Q: What does vdW-DF3-opt1 give for L12 titanium trialuminide?
A: The mean atomic volume is 15.4 Å3/atom.

Q: What does r2SCAN give for ScHfCu4 (space group P4/mmm)?
A: The mean atomic volume is 14.9 Å3/atom.

Task: estimate the HSE06 result for InAl4N2P3 (space group R3m, rhombohedral) ((10-10) in-plane biaxial strain of +1%).
Answer: mean atomic volume 17.4 Å3/atom

Q: What does r2SCAN+D3(BJ)-ATM give for Ag2SI4 (space group I4/m, tetragonal)?
A: The mean atomic volume is 33.4 Å3/atom.

Q: What does LDA give for ZnSiN2 (zinc silicon nitride) (space group I-42d, tetragonal) ((110) in-plane biaxial strain of +3%)?
A: The mean atomic volume is 10.4 Å3/atom.

Task: estimate the HSE06 result for TaFeAuAl (space group F-43m, cubic) (remark: not the ground state).
Answer: mean atomic volume 15.7 Å3/atom

Q: What does HSE06 give for La3SbBiAs (space group C2/c, monoclinic)?
A: The mean atomic volume is 33.6 Å3/atom.

Q: What does HSE06+D3(BJ) give for HfZrSe3Te (space group P3m1, trigonal)?
A: The mean atomic volume is 24.8 Å3/atom.